Calculated properties

Formula; Case; Method; Remark; Saddle-point energy with respect to the gaseous reactant [eV]
transfer of one hydrogen atom from SiH3Cl* to the surface, leaving SiH2Cl*, on Ni/Si-terminated NiSi(111) at an initial coverage of 7.8 Ni* per nm²; 1.16 nm² cell; rev-vdW-DF2; "this method missed its lab check on clean surfaces' barriers; the saddle is mainly another motion than the bond's breaking"; -1.50
reaction TaBr5* → TaBr4* + Br* on Si-terminated TaSi2(10-12) precovered with 3.9 N(CH3)2 per nm²; 1.53 nm² cell; rev-vdW-DF2; "this method missed its lab check on clean surfaces' barriers; the surface itself rearranges"; -0.06
surface reaction Ti(CH3)Cl3* → Ti(CH3)Cl2* + Cl* on the silicon-terminated (111) face of C54-phase TiSi2 at an initial CH3 coverage of 8.8 per nm²; 1.36 nm² cell; optB88-vdW//rev-vdW-DF2; "the same calculation in rev-vdW-DF2 missed its lab check on clean surfaces' barriers; the barrier may be too high, as the path starts above the reactants' lowest state; the surface itself rearranges; the layer rearranges into a higher form than its reference, and a lower one may exist; may include a further rebuilding of the surface"; 1.58
the reaction Si2Cl6* → 2 SiCl3* on Si-terminated CoSi2(111) precovered with 8.1 Cl per nm²; 1.12 nm² cell; rev-vdW-DF2; "this method missed its lab check on clean surfaces' barriers; the barrier may be too high, as the path starts above the reactants' lowest state; the layer rearranges into a higher form than its reference, and a lower one may exist; only an estimate, as no saddle converged; further bonds break past the saddle"; 5.36
reaction Al(CH3CH(CH2)CH3)3* → Al(CH3CH(CH2)CH3)2* + CH3CH(CH2)CH3* on Al-terminated RuAl(100) precovered with 1.9 CH3CH(CH2)CH3 per nm²; 1.61 nm² cell; rev-vdW-DF2; "this method missed its lab check on clean surfaces' barriers; any barrier to entering the layer is left out"; -0.88
chd* → cyclo[CH2CHCHCHCHCH]* + H* on Ir(111) at an Cl precoverage of 6.8 nm⁻²; 1.03 nm² cell, chd: 1,3-cyclohexadiene; rev-vdW-DF2; "this method missed its lab check on clean surfaces' barriers; the barrier may be too high, as the path starts above the reactants' lowest state; the layer rearranges into a higher form than its reference, and a lower one may exist; any barrier to entering the layer is left out"; -0.73
bond scission of adsorbed Rh(CH2CHCH2)3 that gives Rh(CH2CHCH2)2(CH2CHCH)* and H* on rhodium (100); -; optB88-vdW//rev-vdW-DF2; "the same calculation in rev-vdW-DF2 missed its lab check; it probably has a faster way to split"; -3.82
N2H4* → NH2NH* + H* on EtCp-precovered Mo(110) (2.3 EtCp/nm²); 1.75 nm² cell; rev-vdW-DF2; "this method missed its lab check on clean surfaces' barriers; any barrier to entering the layer is left out"; -0.51
the reaction Pt(CH2CHCH2)2* → Pt(CH2CHCH2)(CH2CHCH)* + H* on Si-terminated PtSi(011) (axes b < a < c) precovered with 17.7 Pt per nm²; 1.58 nm² cell; r²SCAN+rVV10//rev-vdW-DF2; "the same calculation in rev-vdW-DF2 missed its lab check on clean surfaces' barriers; DFT didn't follow the whole path"; -2.31
the reaction SiCl3F* → SiCl3* + F* on Si-terminated HfSi(210) (axes b < c < a); -; RPBE//rev-vdW-DF2; "the path may rise further; only an estimate, as no saddle converged; further bonds break past the saddle"; 0.24
step CH3OH* → CH2OH* + H* on COD-precovered Ru(0001) (1.3 COD/nm²); 1.59 nm² cell, cod: 1,5-cyclooctadiene; RPBE//rev-vdW-DF2; any barrier to entering the layer is left out; 0.99
surface reaction AlI3* → AlI2* + I* on the (110) face of NiAl with mixed Al–Ni termination and 2.4 preadsorbed OCH(CH3)CH2N(CH3)2 per nm²; 1.64 nm² cell, dmap: 1-dimethylamino-2-propoxide; r²SCAN+rVV10//rev-vdW-DF2; "the same calculation in rev-vdW-DF2 missed its lab check on clean surfaces' barriers; the layer has a lower arrangement that the search missed; the saddle has no imaginary mode on a rigid slab; any barrier to entering the layer is left out"; -1.39
the reaction H2* → 2 H* on Al/Rh-terminated RhAl(110) precovered with 6.9 Cl per nm²; 1.01 nm² cell; r²SCAN+rVV10//rev-vdW-DF2; "the same calculation in rev-vdW-DF2 missed its lab check on clean surfaces' barriers; any barrier to entering the layer is left out"; -0.32
Co(CH2CHCH2)(CO)3* → Co(CO)3* + CH2CHCH2* on the (100) face of CoSi, Co/Si-terminated, with 2.6 CH2CHCH2 nm⁻² preadsorbed; 1.56 nm² cell; optB88-vdW//rev-vdW-DF2; "the same calculation in rev-vdW-DF2 missed its lab check on clean surfaces' barriers; any barrier to entering the layer is left out"; -0.41
decomposition of SiH3Cl* to SiH3* + Cl* over silicon-terminated tetragonal MoSi2(112) with preadsorbed iodine (5.6 atoms/nm²); 1.24 nm² cell; RPBE//rev-vdW-DF2; "the barrier may be too high, as the path starts above the reactants' lowest state; the surface itself rearranges; the layer rearranges into a higher form than its reference, and a lower one may exist; the search may have missed a lower arrangement of the layer"; 2.70
decomposition of SiH3Cl* to SiH2Cl* + H* over silicon-terminated tetragonal WSi2(112) with preadsorbed bromine (6.4 atoms/nm²); 1.24 nm² cell; r²SCAN+rVV10//rev-vdW-DF2; "the same calculation in rev-vdW-DF2 missed its lab check on clean surfaces' barriers; the layer has a lower arrangement that the search missed; the surface itself rearranges; the layer rearranges into a higher form than its reference, and a lower one may exist"; 0.84
reaction Cu(P(CH3)3)(acac)* → Cu(acac)* + P(CH3)3* on Al-terminated θ-CuAl2(001) precovered with 5.5 CH3 per nm²; 1.83 nm² cell, acac: acetylacetonate; RPBE//rev-vdW-DF2; "the saddle has no imaginary mode on a rigid slab; the surface itself rearranges; the layer rearranges into a higher form than its reference, and a lower one may exist; further bonds break past the saddle"; 2.43
dissociation of adsorbed NbF5 into adsorbed NbF4 and F on the H-covered, Si-terminated NbSi2(10-12) surface (9.8 H nm⁻²); 1.53 nm² cell; optB88-vdW//rev-vdW-DF2; "the same calculation in rev-vdW-DF2 missed its lab check on clean surfaces' barriers; the layer rearranges into a higher form than its reference, and a lower one may exist"; -0.20